r2SCAN + SOC run on GaTeSe2 (Pm) finished: r2SCAN-calculated gap including spin-orbit effects = 0.80 eV
r2SCAN + SOC run on TlMgSbS3 (P21/m) finished: r2SCAN-calculated gap including spin-orbit effects = 1.58 eV
r2SCAN + SOC run on BaPaPO2 (P4mm) finished: r2SCAN-calculated gap including spin-orbit effects = 0.88 eV
r2SCAN + SOC run on C15H10N4 (P-1) finished: r2SCAN-calculated gap including spin-orbit effects = 0.99 eV
r2SCAN + SOC run on Ca4SnS5 (I4) finished: r2SCAN-calculated gap including spin-orbit effects = 1.68 eV
r2SCAN + SOC run on Cs2SrSnO4 (I-4) finished: r2SCAN-calculated gap including spin-orbit effects = 3.26 eV
r2SCAN + SOC run on AgAuP3 (C2/m) finished: r2SCAN-calculated gap including spin-orbit effects = 0.19 eV
r2SCAN + SOC run on Sc4TiO4Se4 (C2/m) finished: r2SCAN-calculated gap including spin-orbit effects = 0.21 eV